Relaxed structures from a DFT study of N on Ge's site next to Si on Ge's site in Ge (Fd-3m)

They can include metastable forms and reference structures, such as a clean host or a free molecule. Learned potentials proposed many of the starting structures, and made any amorphous part.

A periodic cell (Ge254NSi, charge +1), relaxed in HSE06:
256
Lattice="-11.372 11.372 11.372 11.372 -11.372 11.372 11.372 11.372 -11.372" pbc="T T T"
Ge 9.904 12.791 -9.904
Ge 8.452 14.206 -8.452
Ge 9.952 9.951 -7.115
Ge 6.983 12.791 -6.983
Ge 14.213 5.688 -5.686
Ge 5.692 8.519 -5.693
Ge 11.369 8.533 -5.689
Ge 8.53 11.379 -5.698
Si 5.431 13.961 -5.432
Ge 12.782 4.276 -4.264
Ge 4.266 7.108 -4.266
Ge 9.919 7.139 -4.27
Ge 7.051 10.014 -4.306
Ge 9.946 12.793 -4.264
N 4.328 12.857 -4.328
Ge 6.983 15.512 -4.262
Ge 4.263 18.475 -4.264
Ge 5.526 11.571 -3.043
Ge 3.042 14.056 -3.042
Ge 2.834 2.84 -2.834
Ge 8.531 2.843 -2.841
Ge 14.21 2.849 -2.844
Ge 5.683 5.684 -2.845
Ge 11.352 5.707 -2.843
Ge 2.84 8.522 -2.84
Ge 8.479 8.578 -2.841
Ge 4.232 10.03 -1.501
Ge 1.501 12.761 -1.501
Ge 7.051 12.835 -1.485
Ge 4.306 15.581 -1.485
Ge 1.404 1.422 -1.404
Ge 7.119 1.422 -1.41
Ge 12.794 1.423 -1.423
Ge 18.479 1.421 -1.421
Ge 4.261 4.263 -1.42
Ge 9.948 4.269 -1.421
Ge 15.636 4.264 -1.421
Ge 1.415 7.104 -1.415
Ge 7.099 7.116 -1.431
Ge 12.789 7.113 -1.422
Ge 9.942 9.959 -1.43
Ge 1.43 18.472 -1.43
Ge 5.687 8.587 -0.058
Ge 0.058 14.217 -0.058
Ge 2.842 0 0
Ge 8.549 0 0.02
Ge 14.218 0.003 -0.001
Ge 19.902 -0.001 0
Ge -0.03 2.841 0.03
Ge 5.686 2.843 0
Ge 11.376 2.846 0.003
Ge 17.055 2.84 0.002
Ge 2.839 5.685 0.001
Ge 8.525 5.694 -0.004
Ge 14.214 5.687 0
Ge -0.005 8.524 0.005
Ge 11.364 8.533 -0.004
Ge 2.84 11.369 0.007
Ge 8.479 11.371 -0.049
Ge 5.692 14.222 0.01
Ge 2.841 17.009 -0.049
Ge 0.004 19.894 -0.004
Ge 7.112 -1.422 1.424
Ge 12.802 -1.413 1.429
Ge 18.487 -1.421 1.42
Ge 4.264 1.422 1.422
Ge 15.635 1.421 1.426
Ge 1.413 4.263 1.429
Ge 7.105 4.27 1.416
Ge 12.794 4.272 1.42
Ge 18.466 4.252 1.441
Ge -1.428 7.101 1.428
Ge 4.259 7.144 1.385
Ge 9.946 7.112 1.417
Ge 1.415 9.945 1.426
Ge 7.099 9.96 1.413
Ge 12.789 9.952 1.417
Ge -1.385 12.788 1.385
Ge 4.266 12.795 1.421
Ge 9.919 12.799 1.39
Ge 1.431 15.628 1.413
Ge 4.269 18.448 1.39
Ge -1.417 18.476 1.417
Ge 1.422 21.319 1.417
Ge 9.982 1.427 1.453
Ge 15.633 7.061 1.468
Ge 8.537 -2.839 2.847
Ge 0 -0.001 2.842
Ge 5.686 -0.002 2.841
Ge 17.07 0.007 2.842
Ge 2.842 2.844 2.843
Ge 8.527 2.845 2.842
Ge 14.222 2.856 2.842
Ge 5.684 5.709 2.82
Ge 11.37 5.691 2.839
Ge 2.839 8.528 2.844
Ge 8.525 8.533 2.835
Ge -0.001 11.368 2.844
Ge 5.683 11.375 2.845
Ge 11.352 11.373 2.823
Ge -2.82 14.214 2.82
Ge 2.845 14.212 2.845
Ge 0.004 17.054 2.835
Ge -2.839 19.899 2.839
Ge 2.843 19.881 2.823
Ge 14.213 -2.794 2.892
Ge 11.421 -0.001 2.892
Ge 17.049 5.609 2.92
Ge -0.015 5.678 2.852
Ge -2.852 8.514 2.852
Ge 7.113 -4.259 4.267
Ge 12.803 -4.256 4.273
Ge 4.264 -1.433 4.253
Ge 9.959 -1.412 4.273
Ge 15.678 -1.358 4.32
Ge 1.421 1.421 4.265
Ge 7.105 1.423 4.264
Ge 12.857 1.463 4.32
Ge -1.441 4.252 4.278
Ge 4.264 4.278 4.251
Ge 9.943 4.273 4.257
Ge -4.278 7.088 4.277
Ge 1.413 7.1 4.266
Ge 7.105 7.113 4.259
Ge 12.794 7.109 4.257
Ge -1.429 9.942 4.266
Ge 4.261 9.95 4.266
Ge 9.948 9.95 4.26
Ge -4.251 12.793 4.251
Ge 1.421 12.79 4.266
Ge 7.108 12.795 4.267
Ge -1.416 15.634 4.259
Ge 4.265 15.637 4.267
Ge -4.257 18.473 4.257
Ge 1.421 18.477 4.26
Ge 15.634 4.14 4.389
Ge 8.552 -5.663 5.688
Ge 14.217 -5.688 5.689
Ge 5.686 -2.843 5.686
Ge 11.43 -2.785 5.685
Ge 2.844 -0.005 5.68
Ge 8.527 0.003 5.689
Ge -0.002 2.84 5.689
Ge 5.683 2.849 5.681
Ge 11.362 2.85 5.679
Ge -2.92 5.609 5.695
Ge 2.842 5.686 5.685
Ge 8.527 5.687 5.684
Ge 14.222 5.687 5.673
Ge -5.689 8.527 5.689
Ge -0.03 8.499 5.688
Ge 5.686 8.529 5.686
Ge 11.376 8.527 5.683
Ge -2.843 11.371 5.685
Ge 2.834 11.363 5.689
Ge 8.531 11.37 5.686
Ge -5.681 14.213 5.681
Ge 0 14.215 5.686
Ge 5.691 14.221 5.689
Ge -2.842 17.056 5.684
Ge 14.414 0.199 5.845
Ge 7.121 -7.094 7.108
Ge 12.793 -7.109 7.111
Ge 4.264 -4.265 7.108
Ge 9.987 -4.228 7.113
Ge 1.423 -1.421 7.106
Ge 7.106 -1.422 7.111
Ge 12.873 -1.342 7.14
Ge 4.264 1.42 7.109
Ge 9.951 1.423 7.106
Ge 12.857 4.209 7.066
Ge 1.421 4.264 7.108
Ge 7.105 4.265 7.107
Ge -1.469 7.061 7.111
Ge 4.263 7.107 7.108
Ge 9.982 7.077 7.102
Ge 1.404 9.933 7.107
Ge 7.119 9.939 7.108
Ge -4.266 9.951 7.108
Ge -7.109 12.794 7.109
Ge -1.422 12.793 7.108
Ge 4.263 12.792 7.108
Ge -4.264 15.635 7.107
Ge 8.529 -8.528 8.53
Ge 5.687 -5.686 8.53
Ge 11.371 -5.687 8.533
Ge 2.843 -2.843 8.53
Ge 8.528 -2.844 8.533
Ge 0.001 0.003 8.526
Ge 5.683 -0.009 8.538
Ge 11.365 -0.002 8.532
Ge 2.844 2.849 8.534
Ge 8.527 2.84 8.527
Ge -2.842 2.856 8.522
Ge 11.421 5.637 8.531
Ge -5.674 5.687 8.522
Ge 0 5.687 8.53
Ge 5.686 5.688 8.531
Ge -8.526 8.53 8.526
Ge -2.842 8.53 8.53
Ge 2.842 8.529 8.529
Ge 8.549 8.509 8.529
Ge -5.68 11.374 8.534
Ge 0 11.371 8.529
Ge 5.692 11.367 8.528
Ge -1.42 4.272 9.95
Ge 9.959 4.256 9.941
Ge -4.257 7.109 9.95
Ge 9.955 9.947 9.95
Ge 4.266 9.951 9.949
Ge 9.943 -7.109 9.959
Ge 7.106 -4.271 9.959
Ge 4.265 -1.439 9.968
Ge 9.947 -1.427 9.957
Ge 1.423 1.423 9.95
Ge 7.106 1.419 9.951
Ge 4.264 4.276 9.962
Ge 1.422 7.112 9.955
Ge 7.112 7.105 9.951
Ge -7.106 9.952 9.95
Ge -1.417 9.951 9.955
Ge 8.52 -5.694 11.387
Ge 5.684 -2.873 11.402
Ge 2.843 -0.001 11.372
Ge 8.528 -0.004 11.373
Ge -0.003 2.846 11.368
Ge 5.686 2.843 11.372
Ge -2.839 5.69 11.374
Ge 2.843 5.707 11.392
Ge 8.537 5.682 11.368
Ge -5.683 8.526 11.368
Ge 0.004 8.533 11.38
Ge 5.689 8.533 11.375
Ge 7.106 -1.43 12.801
Ge 4.264 1.421 12.794
Ge -4.257 4.272 12.8
Ge 1.421 4.269 12.796
Ge 7.113 4.262 12.788
Ge -1.417 7.112 12.797
Ge 4.269 7.139 12.825
Ge 2.842 -2.842 14.214
Ge 5.687 -0.001 14.215
Ge -2.842 2.845 14.217
Ge 2.841 2.843 14.213
Ge -5.684 5.687 14.217
Ge 0.004 5.694 14.219
Ge 5.688 5.684 14.214
Ge 4.264 -1.421 15.637
Ge 1.41 1.422 15.625
Ge -1.416 4.27 15.639
Ge 4.265 4.263 15.636
Ge 2.838 0.002 17.052
Ge 0 2.843 17.058
Ge 1.422 -1.42 18.478
Ge -1.422 1.422 18.48
Ge 0 0 19.902

A periodic cell (Ge254NSi, net moment 1 μB), relaxed in HSE06:
256
Lattice="-11.372 11.372 11.372 11.372 -11.372 11.372 11.372 11.372 -11.372" pbc="T T T"
Ge 9.952 10.011 -7.162
Ge 7.105 7.116 -7.106
Ge 12.793 7.122 -7.113
Ge 7.114 12.793 -7.108
Ge 8.528 5.693 -5.688
Ge 14.216 5.694 -5.688
Ge 11.369 8.568 -5.72
Ge 8.529 11.373 -5.687
Ge 5.691 14.214 -5.69
Ge 7.108 4.267 -4.265
Ge 12.794 4.271 -4.265
Ge 9.954 7.13 -4.284
Ge 7.105 9.947 -4.265
Ge 11.372 5.698 -2.852
Ge 2.843 2.837 -2.828
Ge 14.214 2.845 -2.842
Ge 5.685 5.684 -2.84
Ge 8.531 8.531 -2.844
Ge 5.68 11.365 -2.843
Ge 2.846 14.218 -2.845
Ge 8.525 14.213 -2.842
Ge 7.107 1.423 -1.42
Ge 12.794 1.422 -1.416
Ge 4.26 4.274 -1.413
Ge 9.954 4.262 -1.426
Ge 15.646 4.261 -1.424
Ge 1.42 7.097 -1.37
Ge 7.111 7.106 -1.424
Ge 12.798 7.108 -1.423
Ge 4.255 9.94 -1.418
Ge 9.955 9.952 -1.422
Ge 7.103 12.79 -1.42
Ge 4.263 15.642 -1.422
Ge 1.42 18.489 -1.422
Ge 8.528 0.001 0.006
Ge 14.217 0 0.007
Ge 19.907 0.04 -0.015
Ge 2.748 0.101 -0.016
Ge 5.683 2.846 -0.001
Ge 11.372 2.837 0.01
Ge 17.076 2.834 -0.018
Ge 2.862 5.698 0.034
Ge 8.531 5.681 -0.004
Ge 14.221 5.681 -0.005
Ge 5.692 8.529 -0.002
Ge 11.377 8.529 0
Ge 0.025 8.553 0.026
Ge 2.847 11.381 -0.003
Ge 8.533 11.374 0
Ge 5.687 14.222 -0.001
Ge 2.841 17.066 -0.001
Ge 1.407 -1.39 1.407
Ge 7.102 -1.417 1.426
Ge 12.794 -1.426 1.433
Ge 18.493 -1.397 1.416
Ge 4.247 1.433 1.414
Ge 9.953 1.405 1.441
Ge 15.648 1.426 1.42
Ge 1.388 4.272 1.389
Ge 7.111 4.261 1.421
Ge 12.798 4.264 1.423
Ge -1.371 7.097 1.421
Ge 4.286 7.117 1.438
Ge 9.954 7.102 1.416
Ge 7.112 9.95 1.417
Ge 1.437 9.974 1.438
Ge 4.265 12.801 1.417
Ge 1.413 15.642 1.414
Ge -1.423 18.489 1.42
Ge -0.017 0.101 2.748
Ge 2.833 -2.82 2.833
Ge 19.899 -2.829 2.838
Ge 5.674 0.007 2.836
Ge 17.06 0.002 2.846
Ge -2.829 2.837 2.844
Ge 8.532 2.841 2.847
Ge 14.222 2.84 2.84
Ge 2.82 2.854 2.821
Ge 5.696 5.683 2.849
Ge 11.377 5.689 2.846
Ge 8.53 8.521 2.835
Ge -0.003 11.381 2.847
Ge 5.682 11.368 2.832
Ge -2.846 14.218 2.846
Ge 2.832 14.217 2.832
Ge -0.001 17.066 2.842
Ge 8.525 -2.846 2.851
Ge 14.208 -2.85 2.861
Ge 11.37 -0.03 2.876
Ge 0.034 5.698 2.863
Ge 2.85 8.534 2.851
Ge 1.414 1.433 4.248
Ge 15.682 4.265 4.222
Ge 7.1 12.787 4.249
Ge 4.249 15.641 4.25
Ge 7.111 -4.266 4.276
Ge 12.781 -4.278 4.287
Ge 9.95 -1.471 4.316
Ge 4.262 -1.416 4.263
Ge 15.636 -1.422 4.268
Ge 7.104 1.421 4.262
Ge 12.797 1.417 4.269
Ge -1.414 4.274 4.261
Ge 4.252 4.268 4.252
Ge 9.954 4.265 4.266
Ge 1.438 7.117 4.287
Ge 7.115 7.104 4.267
Ge 12.803 7.113 4.265
Ge -1.418 9.94 4.255
Ge 9.953 9.94 4.253
Ge 4.268 9.954 4.268
Ge 1.416 12.801 4.265
Ge -1.423 15.642 4.264
Ge 8.518 -5.706 5.705
Ge 5.685 -2.84 5.686
Ge 17.048 -2.848 5.691
Ge 2.836 0.007 5.675
Ge 8.528 -0.003 5.689
Ge 14.209 -0.011 5.692
Ge -0.001 2.846 5.684
Ge 5.678 2.844 5.678
Ge 11.377 2.843 5.687
Ge -2.84 5.684 5.686
Ge 2.849 5.683 5.697
Ge 8.535 5.688 5.69
Ge 14.244 5.687 5.66
Ge -0.002 8.529 5.693
Ge 5.683 8.519 5.684
Ge 11.378 8.54 5.692
Ge -2.843 11.365 5.68
Ge 2.831 11.368 5.682
Ge 8.508 11.351 5.663
Ge -5.691 14.214 5.691
Ge -0.001 14.222 5.688
Ge 5.657 14.193 5.658
Ge 14.139 -5.699 5.763
Ge 11.359 -2.93 5.771
Ge 4.276 -4.266 7.112
Ge 15.623 -4.273 7.118
Ge 1.426 -1.417 7.103
Ge 7.108 -1.422 7.109
Ge 12.785 -1.438 7.119
Ge -1.42 1.423 7.108
Ge 4.261 1.421 7.104
Ge 9.951 1.422 7.108
Ge 15.635 1.418 7.106
Ge -4.266 4.267 7.109
Ge 1.42 4.261 7.112
Ge 7.103 4.267 7.103
Ge 12.81 4.269 7.093
Ge -7.107 7.116 7.105
Ge -1.425 7.106 7.112
Ge 4.266 7.104 7.115
Ge 9.956 7.112 7.11
Ge -4.265 9.947 7.106
Ge 1.417 9.95 7.113
Ge 7.101 9.938 7.102
Ge -7.108 12.793 7.114
Ge -1.421 12.79 7.104
Ge 4.248 12.787 7.101
Ge 9.918 12.772 7.086
Ge 7.078 15.605 7.078
Ge 12.698 -7.137 7.229
Ge 9.93 -4.387 7.244
Ge 5.704 -5.706 8.519
Ge 14.197 -2.863 8.538
Ge 2.85 -2.846 8.525
Ge 8.532 -2.842 8.533
Ge 0.005 0.001 8.528
Ge 5.688 -0.003 8.528
Ge 11.37 -0.002 8.532
Ge 2.846 2.841 8.532
Ge 8.525 2.844 8.526
Ge -5.688 5.693 8.529
Ge -0.004 5.681 8.531
Ge 5.69 5.687 8.536
Ge 11.381 5.689 8.524
Ge -2.845 8.531 8.532
Ge 2.834 8.521 8.531
Ge 8.532 8.534 8.532
Ge -5.688 11.373 8.53
Ge -0.001 11.374 8.534
Ge 5.662 11.351 8.508
Ge -2.843 14.213 8.526
Ge 8.483 14.179 8.484
Ge 11.251 -5.849 8.872
Ge 7.243 -4.387 9.931
Ge 12.792 1.425 9.947
Ge 9.946 4.269 9.946
Ge 9.947 9.97 9.947
Ge 7.085 12.772 9.919
Ge 12.642 -9.772 9.968
Ge 4.316 -1.471 9.951
Ge 9.959 -1.427 9.959
Ge 1.44 1.405 9.954
Ge 7.107 1.422 9.951
Ge -1.426 4.262 9.955
Ge 4.266 4.265 9.955
Ge -4.285 7.13 9.954
Ge 1.415 7.102 9.955
Ge 7.109 7.112 9.956
Ge 4.252 9.94 9.953
Ge -7.163 10.011 9.953
Ge -1.423 9.952 9.955
N 10.336 -6.831 10.337
Si 11.208 -8.134 11.208
Ge 8.871 -5.848 11.252
Ge 5.771 -2.93 11.359
Ge 2.876 -0.03 11.371
Ge 8.531 -0.002 11.371
Ge 0.01 2.837 11.373
Ge 5.686 2.843 11.377
Ge 11.366 2.845 11.366
Ge -2.852 5.698 11.372
Ge 2.845 5.689 11.378
Ge 8.523 5.689 11.382
Ge -0.001 8.529 11.377
Ge 5.691 8.54 11.379
Ge 11.366 8.543 11.366
Ge -5.721 8.568 11.37
Ge 9.967 -9.772 12.643
Ge 7.228 -7.137 12.699
Ge 4.286 -4.278 12.782
Ge 1.432 -1.426 12.794
Ge 7.118 -1.438 12.785
Ge -1.417 1.422 12.795
Ge 4.268 1.417 12.798
Ge 9.946 1.425 12.793
Ge -4.266 4.271 12.795
Ge 1.423 4.264 12.799
Ge 7.092 4.269 12.81
Ge -7.114 7.122 12.794
Ge -1.424 7.108 12.799
Ge 4.264 7.113 12.804
Ge 5.762 -5.698 14.14
Ge 8.537 -2.863 14.198
Ge 2.86 -2.85 14.209
Ge 0.006 0 14.218
Ge 5.691 -0.011 14.209
Ge -2.843 2.845 14.215
Ge 2.84 2.84 14.223
Ge -5.689 5.694 14.217
Ge -0.006 5.681 14.222
Ge 5.66 5.687 14.245
Ge 7.117 -4.273 15.624
Ge 4.267 -1.422 15.636
Ge 1.419 1.426 15.648
Ge 7.105 1.419 15.635
Ge -1.425 4.261 15.647
Ge 4.222 4.265 15.683
Ge 5.691 -2.848 17.049
Ge 2.845 0.002 17.061
Ge -0.019 2.834 17.077
Ge 1.415 -1.397 18.493
Ge 2.837 -2.829 19.9
Ge -0.015 0.04 19.907

A periodic cell (Ge254NSi, charge -1), relaxed in HSE06:
256
Lattice="-11.372 11.372 11.372 11.372 -11.372 11.372 11.372 11.372 -11.372" pbc="T T T"
Ge 8.539 8.549 -8.538
Ge 7.191 12.812 -7.193
Ge 9.961 9.96 -7.114
Ge 8.525 5.689 -5.688
Ge 5.686 8.528 -5.684
Ge 11.376 8.532 -5.688
Ge 8.537 11.381 -5.702
Ge 5.735 14.213 -5.733
Ge 7.1 4.266 -4.259
Ge 4.261 7.104 -4.261
Ge 9.95 7.109 -4.266
Ge 15.624 7.11 -4.267
Ge 12.791 9.948 -4.254
Ge 7.111 9.957 -4.275
Ge 4.295 12.792 -4.293
Ge 2.86 14.209 -2.859
Ge 5.68 5.684 -2.835
Ge 11.375 5.686 -2.845
Ge 2.823 8.49 -2.823
Ge 8.527 8.532 -2.845
Ge 14.211 8.53 -2.837
Ge 5.682 11.36 -2.844
Ge 8.527 14.212 -2.843
Ge 2.731 2.878 -2.717
Ge 18.522 1.473 -1.458
Ge 7.105 1.424 -1.419
Ge 4.259 4.269 -1.404
Ge 9.951 4.266 -1.424
Ge 15.646 4.263 -1.422
Ge 7.103 7.105 -1.421
Ge 12.795 7.104 -1.415
Ge 4.251 9.928 -1.426
Ge 9.948 9.948 -1.418
Ge 1.43 12.787 -1.428
Ge 7.104 12.784 -1.423
Ge 4.268 15.633 -1.425
Ge 1.42 18.484 -1.42
Ge 1.319 1.566 -1.056
Ge 14.224 0.001 -0.001
Ge 20.042 0.14 -0.027
Ge 5.68 2.833 0.009
Ge 11.377 2.846 -0.005
Ge 17.083 2.847 -0.004
Ge 2.676 5.499 0.015
Ge 8.528 5.685 0.002
Ge 14.222 5.684 0.004
Ge 5.626 8.465 0.004
Ge 11.372 8.528 0.005
Ge 8.508 11.35 0.005
Ge 2.84 11.358 0
Ge 5.685 14.208 0
Ge 2.841 17.055 -0.005
Ge 0.009 19.909 0.009
Ge 2.859 -0.005 0.052
N 0.537 2.415 0.536
Ge -1.056 1.566 1.318
Si 1.289 3.839 1.289
Ge 12.801 -1.42 1.421
Ge 18.572 -1.324 1.402
Ge 9.954 1.428 1.416
Ge 15.65 1.432 1.411
Ge 7.104 4.262 1.421
Ge 12.797 4.271 1.431
Ge 4.16 6.999 1.4
Ge 9.949 7.108 1.428
Ge 1.411 9.929 1.411
Ge 7.07 9.911 1.419
Ge -1.428 12.787 1.43
Ge 4.261 12.783 1.42
Ge 9.941 12.782 1.424
Ge 1.413 15.634 1.413
Ge 7.11 15.628 1.423
Ge -1.419 18.484 1.42
Ge 4.27 18.468 1.418
Ge 1.451 -1.447 1.451
Ge 4.289 1.405 1.46
Ge -2.716 2.878 2.73
Ge 0.015 5.499 2.675
Ge 14.225 -2.84 2.846
Ge 11.375 0.007 2.836
Ge 17.082 0.015 2.829
Ge 2.838 2.834 2.837
Ge 8.533 2.848 2.842
Ge 14.223 2.842 2.843
Ge 5.668 5.677 2.836
Ge -2.823 8.49 2.823
Ge 2.827 8.495 2.827
Ge 0 11.358 2.84
Ge 5.68 11.359 2.845
Ge 2.832 14.21 2.832
Ge 8.53 14.21 2.849
Ge -0.005 17.055 2.841
Ge 5.686 17.05 2.839
Ge 0.053 -0.005 2.858
Ge 5.712 -0.011 2.862
Ge 11.377 5.703 2.862
Ge 8.526 8.529 2.851
Ge -2.858 14.209 2.86
Ge 2.861 19.874 2.861
Ge 1.4 6.999 4.16
Ge 12.799 -4.264 4.272
Ge 18.484 -4.252 4.257
Ge 4.274 -1.429 4.274
Ge 9.956 -1.413 4.256
Ge 15.656 -1.414 4.257
Ge 1.46 1.405 4.288
Ge 7.122 1.424 4.273
Ge 12.801 1.419 4.266
Ge -1.404 4.269 4.258
Ge 4.26 4.254 4.26
Ge 9.955 4.267 4.268
Ge 15.65 4.269 4.255
Ge -4.261 7.104 4.261
Ge 7.097 7.103 4.257
Ge 12.792 7.14 4.299
Ge -1.425 9.928 4.251
Ge 4.253 9.926 4.253
Ge 9.945 9.961 4.278
Ge -4.293 12.792 4.295
Ge 1.42 12.783 4.261
Ge 7.104 12.786 4.27
Ge -1.425 15.633 4.267
Ge 4.251 15.631 4.25
Ge 1.418 18.468 4.27
Ge 0.004 8.465 5.626
Ge 8.516 -5.675 5.675
Ge 14.2 -5.697 5.709
Ge 5.691 -2.848 5.691
Ge 11.367 -2.836 5.677
Ge 2.862 -0.011 5.712
Ge 8.538 0.002 5.688
Ge 14.224 -0.008 5.687
Ge 0.009 2.833 5.68
Ge 5.685 2.839 5.685
Ge 11.377 2.841 5.688
Ge -2.835 5.684 5.68
Ge 2.836 5.677 5.668
Ge 8.527 5.689 5.684
Ge 14.223 5.689 5.686
Ge -5.684 8.528 5.686
Ge 5.686 8.527 5.686
Ge 11.374 8.583 5.74
Ge -2.844 11.36 5.682
Ge 2.845 11.358 5.68
Ge 8.539 11.387 5.709
Ge -5.733 14.213 5.734
Ge 0 14.208 5.685
Ge 5.67 14.218 5.67
Ge 2.839 17.05 5.686
Ge 9.938 -4.25 7.091
Ge 7.107 -1.412 7.107
Ge 12.799 -1.438 7.112
Ge -1.419 1.424 7.105
Ge 4.273 1.424 7.122
Ge 9.96 1.417 7.113
Ge -4.259 4.266 7.1
Ge 1.421 4.262 7.104
Ge 7.107 4.265 7.107
Ge 12.8 4.265 7.107
Ge -1.421 7.105 7.103
Ge 4.257 7.103 7.096
Ge 9.95 7.114 7.11
Ge 1.42 9.911 7.07
Ge -4.275 9.957 7.111
Ge 7.108 9.954 7.108
Ge -1.423 12.784 7.104
Ge 4.27 12.786 7.104
Ge 1.423 15.628 7.11
Ge 7.08 15.65 7.08
Ge 12.743 -7.074 7.151
Ge -7.193 12.812 7.191
Ge 8.536 -8.405 8.535
Ge 5.675 -5.675 8.516
Ge 8.518 -2.836 8.518
Ge -0.005 0.002 8.533
Ge 5.688 0.002 8.538
Ge 11.377 -0.011 8.533
Ge 2.842 2.848 8.533
Ge 8.529 2.839 8.529
Ge -5.687 5.689 8.525
Ge 0.002 5.685 8.528
Ge 5.684 5.689 8.527
Ge 11.373 5.687 8.529
Ge -8.538 8.549 8.538
Ge -2.844 8.532 8.527
Ge 2.851 8.529 8.526
Ge 8.532 8.535 8.531
Ge 0.005 11.35 8.508
Ge -5.701 11.381 8.537
Ge 5.709 11.387 8.539
Ge -2.843 14.213 8.527
Ge 2.85 14.21 8.529
Ge 11.246 -5.712 8.551
Ge 12.746 -4.334 9.933
Ge 7.091 -4.25 9.938
Ge 9.949 4.263 9.949
Ge -4.265 7.109 9.95
Ge 1.428 7.108 9.949
Ge 7.111 7.114 9.95
Ge -1.418 9.948 9.948
Ge 4.278 9.961 9.945
Ge 1.424 12.782 9.94
Ge 4.256 -1.413 9.956
Ge 9.953 -1.438 9.953
Ge 1.416 1.428 9.953
Ge 7.113 1.418 9.959
Ge -1.424 4.266 9.951
Ge 4.268 4.267 9.955
Ge -7.114 9.96 9.961
Ge 9.956 9.956 9.955
Ge 10.084 -7.267 10.085
Ge 8.55 -5.711 11.246
Ge 11.368 -2.88 11.368
Ge 5.677 -2.835 11.367
Ge 2.836 0.007 11.375
Ge 8.533 -0.011 11.376
Ge -0.005 2.846 11.377
Ge 5.688 2.842 11.377
Ge 11.367 2.836 11.367
Ge -2.844 5.686 11.375
Ge 2.862 5.703 11.377
Ge 8.529 5.687 11.373
Ge -5.688 8.532 11.375
Ge 0.005 8.528 11.372
Ge 5.74 8.583 11.373
Ge -2.839 11.374 11.367
Ge 7.151 -7.074 12.743
Ge 9.933 -4.334 12.746
Ge 4.272 -4.264 12.799
Ge 1.421 -1.42 12.8
Ge 7.112 -1.438 12.799
Ge 4.266 1.419 12.801
Ge 1.431 4.271 12.797
Ge 7.107 4.265 12.8
Ge -1.415 7.104 12.795
Ge 4.299 7.14 12.792
Ge -4.254 9.948 12.791
Ge 5.709 -5.697 14.2
Ge 2.846 -2.84 14.225
Ge -0.001 0.001 14.223
Ge 5.687 -0.008 14.223
Ge 2.843 2.842 14.223
Ge 0.004 5.684 14.222
Ge 5.686 5.689 14.222
Ge -2.837 8.53 14.211
Ge 1.412 1.431 15.649
Ge -1.422 4.263 15.646
Ge -4.267 7.11 15.624
Ge 4.257 -1.414 15.655
Ge 4.255 4.269 15.65
Ge 2.829 0.015 17.082
Ge -0.004 2.847 17.083
Ge 4.257 -4.252 18.484
Ge -1.458 1.473 18.522
Ge 1.402 -1.324 18.571
Ge -0.027 0.14 20.042
